{"compound": "Ti6NO", "space_group": "P-31c", "system": "(10-11) surface, 8.0 Å film", "method": "PBEsol", "density of states N(E) averaged over approximately E_F ± 0.2 eV [states/eV per atom]": 1.012}
{"compound": "K3Ag3SbAs", "space_group": "R3m", "method": "PBEsol", "K_0 [GPa]": 24}
{"compound": "diniobium trioxide", "space_group": "C2/c", "system": "(100) surface, 8.2 Å film", "method": "PBEsol", "surface energy per unit area [J m⁻²]": 1.3}
{"compound": "PtNi2Cu3", "space_group": "R-3m", "method": "r²SCAN", "density of states N(E) averaged over approximately E_F ± 0.4 eV [states/eV per atom]": 0.719, "spin polarization near the Fermi level [%]": -50.53, "maximum spin magnetic moment on a single atom [μ_B]": 0.692}